First-principles data

Compound & Symmetry & Case & Functional & Remark & Formation energy [eV] \\
\hline
Al6N5P & P3m1 & neutral N vacancy (site 2 of 5), 36-atom cell, from the pure elements & PBE+D3(BJ) & doubtful: it includes the strain energy of another functional's geometry & 5.98 \\